Computed values

## clean (111) surface of rhodium, reacted WOCl4 (split into Cl2OW (on Rh) and 2 × Cl (on Rh)), θ = 1.01 nm⁻²
r²SCAN on r²SCAN+rVV10 geometries results
remark: other products may be lower
work function after adsorption: 5.13 eV

## clean TiN(100), adsorbed product of the step AlCl3 → AlCl2* + Cl*, θ = 0.86 nm⁻²
r²SCAN on r²SCAN+rVV10 geometries results
remark: the product may have lower forms
work function after adsorption: 4.24 eV

## clean NiSi(010) (Pnma setting, b the shortest axis), intact adsorbed NMe3, θ = 0.89 nm⁻²
r²SCAN on r²SCAN+rVV10 geometries results
remark: the thin slab distorts; the surface is metastable, as it has a lower form
work function after adsorption: 3.50 eV

## clean (111) surface of copper, intact adsorbed AsMe3, θ = 1.14 nm⁻²
r²SCAN on r²SCAN+rVV10 geometries results
work function after adsorption: 3.54 eV